Computed values

Be₄F₆O [R3] by PBE -> heat of formation -3.09 eV/atom